{"compound": "triclinic InSeO3F", "space_group": "P-1", "method": "r2SCAN", "harmonic mean of the directional hole effective masses [mₑ]": 1.771}
{"compound": "orthorhombic Hg2Zn2MgTe5", "space_group": "Imm2", "method": "r2SCAN", "harmonic mean of the directional hole effective masses [mₑ]": 0.197}
{"compound": "triclinic C2H8Cl2N4S2Zn", "space_group": "P-1", "method": "r2SCAN+D3(BJ)", "remark": "doubtful", "harmonic mean of the directional hole effective masses [mₑ]": 4.482}
{"compound": "C6H8N2O2", "space_group": "P21/c", "system": "at 8 GPa", "method": "LDA", "harmonic mean of the directional hole effective masses [mₑ]": 1.553}
{"compound": "tetragonal MoNa2OCl5", "space_group": "I4mm", "method": "r2SCAN", "harmonic mean of the directional hole effective masses [mₑ]": 2.037, "highest spin moment of any atom [Bohr magnetons]": 0.897}
{"compound": "monoclinic MnTiO4", "space_group": "P21/c", "method": "r2SCAN", "harmonic mean of the directional hole effective masses [mₑ]": 2.005, "highest spin moment of any atom [Bohr magnetons]": 2.744}